Computed values

Mg2AlAsN4 in I-4 was studied in r2SCAN+rVV10, where its average volume per atom equals 11 Å³/atom.
Sc$_{3}$MoN$_{4}$ in #13 was studied in r2SCAN, where its average volume per atom equals 11 Å³/atom.
Within r2SCAN+U, V$_{2}$Si$_{4}$O$_{11}$ in #1 is found to have an average volume per atom of 13 Å³/atom.
LuMgScHfO$_{6}$ in #4 was studied in r2SCAN, where its average volume per atom equals 11 Å³/atom.